## BaMgCu<sub>2</sub>P<sub>2</sub> in No. 164, +3% biaxial strain parallel to (10-10)
r2SCAN results
density of states within about 0.2 eV of the Fermi level: 0.109 states/eV per atom
energy relative to the unstrained cell: 13.29 meV/atom
mean in-plane stress, positive in tension: 3.711 GPa

## Fe<sub>7</sub>Ni in No. 65, (001)-plane biaxial strain: +3.6%, cell clamped out of plane
PBEsol results
remark: doubtful
energy relative to the unstrained cell: 36.83 meV/atom

## PtTi<sub>7</sub> in No. 225
vdW-DF2 results
remark: doubtful: it includes the strain energy of another functional's geometry
energy of formation: -0.15 eV/atom

## L12 Au<sub>3</sub>Cu
optB88-vdW results
mean Fermi velocity: 8.483 10⁵ m/s

## CoNi<sub>3</sub>Fe<sub>2</sub> in No. 156
r2SCAN results
net moment: 1.55 μB/atom

## VWMoPd in No. 129
PET-OMat-S (machine-learned potential) results
volume: 15.2 Å³/atom

## CdZnSnO<sub>4</sub> in No. 10
MACE-MPA-0 (machine-learned potential) results
energy of formation: -1.53 eV/atom

## Cd<sub>2</sub>AlBiO<sub>6</sub> in No. 146
r2SCAN0 results
calculated smallest direct gap: 3.049 eV

## Mn2CrGeS6 in R3, +3% uniaxial strain along [0001]
PBEsol results
net moment: 0.60 μB/atom

## NaHg<sub>2</sub>GaO<sub>4</sub> in No. 121
HSE06 results
volume: 15.4 Å³/atom

## SrLi<sub>2</sub>Au<sub>2</sub>Al<sub>2</sub> in No. 166
rev-vdW-DF2 results
calculated band gap: 0.00 eV

## L12 USn<sub>3</sub>
r2SCAN results
remark: not the ground state; doubtful
bulk modulus: 61 GPa

## Ni<sub>12</sub>AlP<sub>3</sub> in No. 123
r2SCAN+rVV10 results
volume: 10.4 Å³/atom

## Fe<sub>3</sub>Pt<sub>2</sub>PdNi<sub>6</sub> in No. 25
PBEsol results
volume: 11.9 Å³/atom

## Y3Pd2Mg in P4/mmm
SG4 results
calculated band gap: 0.00 eV

## sphalerite-type cadmium selenide
SCAN results
hole mass (harmonic mean over directions): 0.214 m_e
observed: CdSe (P63mc): hole mass = 0.6 m_e (density-of-states)

## CuAu<sub>6</sub>In<sub>2</sub> in No. 12
OFR2 results
density of states within about 0.2 eV of the Fermi level: 0.296 states/eV per atom

## Y<sub>2</sub>ScGaN<sub>4</sub> in No. 69
MACE-MPA-0 (machine-learned potential) results
shear modulus (Hill average): 89.34 GPa
Young's modulus (Hill average): 228.5 GPa
highest zone-centre vibration of the computed cell: 620.3 cm⁻¹
energy relative to the Pmm2 order: 3.096 meV/atom
Poisson's ratio (Hill average): 0.279
longitudinal speed of sound in a polycrystal: 7.173 km/s

## Mg<sub>2</sub>ZrCu<sub>4</sub>Ge in No. 123
HSE06 results
remark: without LO-TO splitting
top optical phonon: 303 cm-1

## Pb<sub>2</sub>Sn<sub>2</sub>S<sub>3</sub>Te in No. 8
PBEsol results
onset of strong absorption (10 per μm): 0.870 eV
reflectance at 589 nm: 59.24 %
refractive index at 589 nm: 5.253
extinction coefficient at 589 nm: 3.529
refractive index at 193 nm: 1.110
extinction coefficient at 193 nm: 1.735

## Cd<sub>2</sub>La<sub>3</sub>YO<sub>8</sub> in No. 38, lattice parameters set to Mg<sub>2</sub>La<sub>3</sub>YO<sub>8</sub> values
PBEsol results
mean distance to the nearest neighbour: 2.045 Å
mean distance from the Cd site to its 6 nearest neighbours: 2.130 Å

## cadmium orthogermanate in No. 139, lattice parameters set to Pb<sub>2</sub>GeO<sub>4</sub> values
r2SCAN results
density of states within about 0.2 eV of the Fermi level: 0.052 states/eV per atom

## WFe<sub>2</sub>Pt in No. 119
LDA results
orbital moment of the most magnetic element: 0.069 μB

## C<sub>14</sub>H<sub>12</sub>F<sub>4</sub>At<sub>2</sub>N<sub>2</sub> in No. 14
r2SCAN+D3(BJ) results
energy of formation: -0.30 eV/atom

## Rb2Sc2Sb2S in I4/mmm, on the lattice of Rb2Sc2Bi2S
OFR2 results
density of states within about 0.2 eV of the Fermi level: 0.223 states/eV per atom

## Zr<sub>3</sub>Ir<sub>2</sub>RhGa<sub>3</sub> in No. 189
PBEsol results
energy of formation: -0.88 eV/atom

## titanium diselenide in No. 186, -3% biaxial strain parallel to (0001)
rev-vdW-DF2 results
density of states within about 0.2 eV of the Fermi level: 0.356 states/eV per atom
energy relative to the unstrained cell: 15.34 meV/atom
mean in-plane stress, positive in tension: -3.984 GPa

## RaCr<sub>2</sub>Bi<sub>2</sub> in No. 139, P = 2 GPa
PBEsol results
volume: 27.0 Å³/atom

## Ag<sub>6</sub>SO<sub>6</sub> in No. 148
r2SCAN results
volume: 13.2 Å³/atom

## C<sub>6</sub>H<sub>23</sub>N<sub>3</sub>NiO<sub>7</sub>Se in No. 2
vdW-DF-cx results
net moment: 0.05 μB/atom

## CsNaPdSi<sub>2</sub> in No. 187
r2SCAN results
hole mass (harmonic mean over directions): 0.455 m_e
shear modulus (Hill average): 8.55 GPa
Young's modulus (Hill average): 22.73 GPa
Poisson's ratio (Hill average): 0.329

## V<sub>4</sub>S<sub>6</sub>TeSe in No. 1
TM results
calculated band gap: 0.00 eV